Relaxed structures from a DFT study of these cases:
- an O vacancy with added 2 H near the interface of monoclinic HfO2(001) on amorphous SiO2
- an O vacancy near the interface of monoclinic HfO2(001) on amorphous SiO2

They can include metastable forms and reference structures, such as a clean host or a free molecule. Learned potentials proposed many of the starting structures, and made any amorphous part.

A periodic cell (H2Hf50O177Si39), relaxed in HSE06:
268
Lattice="11.4649 0 0 0.1224 11.5557 0 0 0 26.6217" pbc="T T T"
O 10.496 1.807 0.107
O 0.506 4.066 0.061
O 2.875 8.631 0.084
O 7.937 8.827 0.105
O 3.452 11.314 0.095
O 1.178 6.72 0.219
O 6.156 4.146 0.312
O 2.778 2.289 0.512
O 9.625 5.295 0.522
O 0.59 9.293 0.505
O 7.46 0.249 0.62
Hf 5.691 11.402 0.679
O 5.455 7.015 0.752
Hf 3.548 6.778 0.95
Hf 9.997 9.008 0.971
Hf 0.781 2.225 1.224
Hf 7.754 4.483 1.254
Hf 9.122 0.785 1.411
Hf 4.724 3.189 1.393
Hf 2.403 10.089 1.549
Hf 0.123 5.579 1.589
Hf 6.819 7.988 1.678
O 1.193 0.306 1.778
O 8.311 2.681 1.817
O 3.616 4.9 1.764
O 5.851 9.729 1.887
O 10.627 7.348 2.007
O 5.469 1.445 2.364
O 10.125 10.686 2.396
O 0.907 3.77 2.545
O 7.739 6.165 2.466
O 3.281 8.351 2.564
O 10.821 1.74 2.74
O 8.614 8.664 2.722
O 6.3 4.015 2.828
O 1.669 6.263 2.83
O 3.85 10.957 2.786
O 3.541 2.85 3.226
O 10.32 5.112 3.229
O 8.142 0.555 3.285
O 1.244 9.731 3.267
O 5.881 7.579 3.487
Hf 7.146 2.29 3.69
Hf 2.621 4.616 3.699
Hf 9.494 6.967 3.713
Hf 4.834 9.348 3.746
Hf 0.338 11.552 3.654
Hf 3.969 1.05 4.03
Hf 1.766 7.929 4.133
Hf 8.665 10.298 4.101
Hf 10.86 3.35 4.159
Hf 6.314 5.689 4.177
O 1.935 0.787 4.412
O 8.856 3.038 4.509
O 4.32 5.39 4.484
O 6.654 10.026 4.462
O 11.225 7.555 4.575
O 5.861 1.319 5.034
O 10.545 10.556 5.047
O 1.306 3.64 5.102
O 8.215 5.935 5.115
O 3.64 8.255 5.157
O 11.154 1.469 5.336
O 4.38 10.723 5.35
O 6.606 3.783 5.384
O 2.069 6.081 5.42
O 8.958 8.388 5.379
O 3.596 2.05 5.898
O 1.363 8.976 5.918
O 8.281 11.306 5.919
O 10.5 4.389 5.956
O 5.958 6.605 6.046
Hf 1.595 1.741 6.284
Hf 8.483 4.061 6.344
Hf 10.857 8.624 6.35
Hf 6.284 10.967 6.295
Hf 3.93 6.367 6.379
Hf 9.905 0.421 6.711
Hf 5.316 2.758 6.714
Hf 3.107 9.659 6.747
Hf 0.774 5.071 6.791
Hf 7.701 7.355 6.793
O 2.14 11.45 7.044
O 8.973 2.239 7.131
O 4.37 4.542 7.141
O 6.729 9.139 7.114
O 11.326 6.867 7.251
O 10.88 10.284 7.649
O 6.208 1.057 7.656
O 1.652 3.36 7.71
O 8.57 5.664 7.76
O 4.003 7.968 7.764
O 0.106 1.292 7.942
O 4.788 10.525 7.933
O 7.023 3.63 7.983
O 2.452 5.923 8.047
O 9.36 8.195 8.052
O 8.818 0.078 8.513
O 4.283 2.441 8.533
O 2.005 9.305 8.509
O 11.159 4.715 8.616
O 6.662 7.043 8.671
Hf 7.909 1.875 8.895
Hf 5.673 8.818 8.941
Hf 1.091 11.119 8.877
Hf 3.333 4.219 8.975
Hf 10.241 6.518 9.082
Hf 4.702 0.607 9.286
Hf 0.167 2.898 9.366
Hf 7.103 5.215 9.422
Hf 9.378 9.841 9.369
Hf 2.482 7.564 9.465
O 2.709 0.263 9.665
O 7.4 9.52 9.759
O 9.642 2.43 9.862
O 5.099 4.909 9.862
O 0.527 7.104 9.959
O 11.256 10.139 10.216
O 6.588 0.856 10.253
O 2.026 3.196 10.299
O 8.966 5.365 10.362
O 4.424 7.759 10.383
O 0.471 1.002 10.532
O 7.337 3.303 10.512
O 5.154 10.244 10.515
O 2.843 5.622 10.645
O 9.701 7.906 10.774
O 4.318 1.643 11.059
O 2.107 8.841 11.12
O 8.972 10.973 11.137
O 11.259 3.873 11.242
Hf 2.319 1.22 11.532
O 6.727 6.151 11.508
Hf 9.218 3.634 11.554
Hf 4.721 5.944 11.63
Hf 7.07 10.469 11.619
Hf 10.64 0 11.829
Hf 6.124 2.22 11.783
Hf 0.106 8.267 11.756
Hf 3.862 9.473 11.886
Hf 1.56 4.607 12.017
O 3.035 11.141 12.326
Hf 8.401 7.045 12.43
O 7.546 8.791 12.436
O 5.023 3.905 12.487
O 1.462 6.9 12.607
O 10.993 9.873 12.74
O 9.644 1.647 12.815
O 2.556 2.921 12.832
O 7.2 0.692 12.876
O 7.626 3.089 13.015
O 9.355 4.959 13.036
O 4.023 7.712 12.985
O 0.753 0.68 13.11
O 5.447 10.539 13.099
O 3.289 5.405 13.286
O 10.472 7.076 13.258
Si 4 3.167 13.54
O 4.81 1.668 13.57
Si 8.244 1.726 13.636
O 0.483 4.782 13.635
Si 2.73 6.906 13.604
Si 10.581 5.545 13.931
Si 5.017 0.12 14.212
O 1.505 9.852 14.33
O 7.985 6.839 14.383
Si 0.77 11.341 14.464
H 10.826 11.266 14.868
O 3.842 11.242 15.018
O 3.874 3.521 15.07
O 2.361 7.476 15.073
O 8.179 1.713 15.258
O 6.099 0.302 15.386
O 10.364 5.167 15.498
Si 1.671 8.856 15.6
O 1.415 0.438 15.763
Si 8.152 7.364 15.877
O 9.1 8.699 15.908
Si 6.864 1.441 16.22
O 0.228 8.606 16.223
Si 2.874 11.237 16.292
O 5.998 2.813 16.428
Si 4.598 3.651 16.495
O 6.717 7.722 16.494
O 2.573 9.682 16.667
O 4.719 5.24 16.753
O 8.788 6.338 17.001
Si 10.301 8.955 16.957
Si 10.17 5.5 17.065
O 11.504 6.317 17.493
O 10.331 10.473 17.534
O 3.392 0.438 17.552
O 3.563 3.064 17.576
O 7.172 0.827 17.679
O 4.527 7.778 17.706
Si 6.063 8.319 17.824
O 6.407 9.89 17.84
Si 4.139 6.212 17.923
O 2.553 6.081 18.1
H 10.073 8.138 18.14
O 10.076 4.369 18.258
Si 3.095 1.778 18.412
Si 1.095 6.365 18.71
Si 7.044 11.118 18.682
O 1.529 1.83 18.774
Si 10.089 10.766 19.115
O 4.906 5.691 19.247
O 6.602 7.718 19.242
O 8.485 10.812 19.366
O 10.734 0.571 19.455
O 1.089 7.788 19.459
O 3.994 1.745 19.733
Si 10.742 4.34 19.772
O 0.628 5.232 19.756
O 5.938 11.379 19.824
Si 0.458 1.529 19.953
Si 6.079 6.431 20.065
O 10.755 9.622 20.056
O 11.164 2.891 20.303
O 7.31 5.434 20.317
Si 0.702 8.953 20.485
O 1.904 10.053 20.455
Si 4.849 0.774 20.686
O 9.744 4.906 20.907
O 1.255 0.921 21.235
O 5.881 1.686 21.514
Si 8.281 5.025 21.54
O 5.409 6.801 21.499
Si 2.27 11.16 21.595
O 3.864 11.499 21.562
O 5.207 4.164 21.997
O 0.571 8.435 22.021
O 7.74 3.6 22.151
Si 6.25 2.983 22.378
Si 5.007 5.667 22.578
O 8.25 6.208 22.668
O 1.776 10.523 23.022
O 3.516 5.788 23.117
Si 0.768 9.275 23.393
O 6.057 2.456 23.905
O 5.982 5.813 23.858
O 10.805 9.788 23.926
Si 7.367 6.601 23.984
O 10.144 0.666 24.325
O 7.079 8.158 24.259
O 11.213 2.961 24.426
O 1.698 4.633 24.382
O 8.301 10.368 24.478
O 3.533 1.413 24.592
Si 3.202 5.143 24.576
O 1.328 8.348 24.59
O 10.704 5.482 24.759
Si 9.827 10.726 24.785
Si 4.807 2.413 24.905
O 4.138 3.868 24.944
Si 0.312 4.332 25.073
Si 11.091 1.583 25.209
O 8.143 6.021 25.286
Si 7.276 9.402 25.291
O 1.132 1.061 25.672
O 3.436 6.194 25.718
O 5.957 10.206 25.71
Si 9.677 6.202 25.77
Si 2.764 1.083 25.983
O 10.14 7.705 26.008
Si 1.378 8.194 26.192
O 5.211 1.818 26.376
O 9.981 10.732 26.403
